1. monoclinic cesium lanthanum bismuth selenide Cs₂LaBiSe₄ (P2/m): r²SCAN lattice constant a 7.645 Å, lattice constant b 4.421 Å, lattice constant c 8.759 Å, density 5.451 g/cm³, mean distance to the nearest neighbour 3.157 Å, β of the conventional cell 106.9 °
2. monoclinic ordered Sr₂Zn₀.₅Cd₀.₅Bi₂ (Cm), +2.4% biaxial strain in the (001) plane: r²SCAN lattice constant a 18.48 Å, lattice constant b 4.946 Å, lattice constant c 7.759 Å, density 6.388 g/cm³, mean distance to the nearest neighbour 3.125 Å, shortest distance from Cd to its first shell of neighbours 2.979 Å
3. HfZrMoRh (P4mm): r²SCAN lattice constant a 3.291 Å, lattice constant c 6.589 Å, density 10.90 g/cm³, mean distance to the nearest neighbour 2.844 Å
4. Pd3Hf (Pm-3m): r²SCAN lattice constant a 3.979 Å, density 13.12 g/cm³, mean distance to the nearest neighbour 2.813 Å, mean distance from Hf to its 12 nearest neighbours 2.813 Å
5. zinc-blende beryllium sulfide: r²SCAN lattice constant a 4.869 Å, density 2.364 g/cm³, mean distance to the nearest neighbour 2.108 Å, mean distance from S to its 4 nearest neighbours 2.108 Å [experiment: a = 4.86 Å (sphalerite, powder), density 2.36 g/cm³ (ZnS type)]
6. tetragonal intermetallic Nb₅Fe (P4/mmm), +0.8% biaxial strain in the (001) plane: r²SCAN lattice constant a 3.269 Å, lattice constant c 9.600 Å, density 8.425 g/cm³, mean distance to the nearest neighbour 2.793 Å, shortest distance from Fe to its first shell of neighbours 2.748 Å, longest distance from Fe to its first shell of neighbours 2.748 Å
7. orthorhombic magnesium selenide (Cmc2₁): r²SCAN lattice constant a 4.223 Å, lattice constant b 7.313 Å, lattice constant c 6.813 Å, density 3.260 g/cm³, mean distance to the nearest neighbour 2.574 Å, mean distance from Mg to its 4 nearest neighbours 2.576 Å [experiment: MgSe (rock salt, Fm-3m): density 4.21 g/cm³]
8. trigonal barium tin telluride BaSn₂Te₃ (P3̄m1): HSE06 lattice constant a 4.652 Å, lattice constant c 11.53 Å, density 5.822 g/cm³, mean distance to the nearest neighbour 3.267 Å
9. monoclinic ordered Sn₀.₅Ge₀.₅S₀.₇₅Se₀.₂₅ (Cm): PBEsol lattice constant a 13.29 Å, lattice constant b 3.949 Å, lattice constant c 6.930 Å, density 5.173 g/cm³, mean distance to the nearest neighbour 2.632 Å, β of the conventional cell 100.2 °
10. trigonal tin monosulfide (P3m1): r²SCAN+rVV10 lattice constant a 3.753 Å, lattice constant c 4.536 Å, density 4.525 g/cm³, mean distance to the nearest neighbour 2.617 Å [experiment: SnS (Pnma): density 5.08 g/cm³ (288 to 298 K)]
11. rhombohedral Pb₆CdSTe₆ (R3m): HSE06 lattice constant a 4.508 Å, lattice constant c 77.19 Å, density 7.897 g/cm³, mean distance to the nearest neighbour 3.157 Å
12. h-BN (P63/mmc), at 2 GPa: r²SCAN+rVV10 lattice constant a 2.498 Å, lattice constant c 6.214 Å, density 2.454 g/cm³, mean distance to the nearest neighbour 1.442 Å, shortest distance from B to its first shell of neighbours 1.442 Å, longest distance from B to its first shell of neighbours 1.442 Å [experiment: BN (hexagonal, P63/mmc) at ambient pressure: density 2.27 g/cm³ (theoretical density); BN (hexagonal, graphite type, P63/mmc) at ambient pressure: a = 2.51, c = 6.69 Å (298 K)]